Simulation summary

- Na2CaMn2V2SiO12 [I41/acd]: DFT-r2SCAN cell volume per atom 11.3 Å^3/atom
- Al13Zn2Pt5Rh3Ni8Ti [#1]: DFT-r2SCAN cell volume per atom 13.0 Å^3/atom
- Ir6Ru4Sb11Te9 [#1]: r2SCAN+rVV10 cell volume per atom 22.3 Å^3/atom
- Ga7TcSi8O28 [P1]: DFT-r2SCAN cell volume per atom 11.1 Å^3/atom
- KBaBiB2O6 [#166]: r2SCAN+rVV10 cell volume per atom 14.3 Å^3/atom
- Pb2Pd2RuZr2 [#139]: DFT-r2SCAN cell volume per atom 20.9 Å^3/atom
- Bi4Cu2Te [#166]: r2SCAN+rVV10 cell volume per atom 29.8 Å^3/atom
- Cd5Te4Se [#82]: r2SCAN+rVV10 cell volume per atom 33.3 Å^3/atom